strained cells' stresses (r2SCAN+rVV10) predicts that CuZnAuSiTe4 [I-4] has an AMSET input longitudinal modulus of 93 GPa. strained cells' stresses (r2SCAN) predicts that rhombohedral CrZr6I12 [R-3, #148] (temperature: 900, bands: hse06, carriers: holes, doping: 19) has an AMSET input longitudinal modulus of 28 GPa. r2SCAN gives triclinic Na2ZnPbSn4 [P1, #1] (temperature: 600, carriers: holes, doping: 19) an AMSET input longitudinal modulus of 62 GPa. strained cells' stresses (r2SCAN) gives orthorhombic ordered Cd0.5Zn0.5Sb0.5As0.5 [Pca21, #29] an AMSET input longitudinal modulus of 95 GPa. strained cells' stresses (r2SCAN+U) gives orthorhombic BaNiO2 [Cmcm, #63] (temperature: 600, bands: hse06, carriers: holes, doping: 19) an AMSET input longitudinal modulus of 126 GPa. strained cells' stresses (r2SCAN+rVV10) predicts that monoclinic ordered GeAs1.5P0.5 [Cm, #8] (temperature: 900, bands: hse06, carriers: holes, doping: 19) has an AMSET input longitudinal modulus of 70 GPa. strained cells' stresses (r2SCAN) predicts that monoclinic ordered NaInSb3.5As0.5 [P21/m, #11] (temperature: 600, bands: hse06, carriers: electrons, doping: 19) has an AMSET input longitudinal modulus of 41 GPa. strained cells' stresses (r2SCAN+rVV10) predicts that As2Se3 [C2/m] has an AMSET input longitudinal modulus of 55 GPa. strained cells' stresses (r2SCAN+U) predicts that tetragonal RbTlCu2O2 [P-4m2, #115] (temperature: 300, bands: hse06, carriers: holes, doping: 19) has an AMSET input longitudinal modulus of 37 GPa. strained cells' stresses (r2SCAN) gives ZnGaAlGeN4 [I-4] (temperature: 600, bands: hse06, carriers: holes, doping: 21) an AMSET input longitudinal modulus of 349 GPa. strained cells' stresses (r2SCAN) gives orthorhombic germanous oxide [P212121, #19] an AMSET input longitudinal modulus of 55 GPa. strained cells' stresses (r2SCAN+rVV10) gives hexagonal calcium polonide [P63/mmc, #194] (temperature: 900, bands: hse06, carriers: electrons, doping: 19) an AMSET input longitudinal modulus of 68 GPa. strained cells' stresses (r2SCAN) gives AcAs [Fm-3m] (temperature: 900, bands: hse06, carriers: electrons, doping: 19) an AMSET input longitudinal modulus of 118 GPa. strained cells' stresses (r2SCAN) gives Sc5Pt2Au3PbSn2Bi2 [Imm2] an AMSET input longitudinal modulus of 163 GPa. strained cells' stresses (r2SCAN) gives tetragonal CuAuWTe4 [P-42c, #112] (temperature: 600, bands: hse06, carriers: holes, doping: 19) an AMSET input longitudinal modulus of 41 GPa. strained cells' stresses (r2SCAN) predicts that monoclinic BiRuTe [P21/c, #14] (temperature: 600, bands: hse06, carriers: holes, doping: 19) has an AMSET input longitudinal modulus of 199 GPa.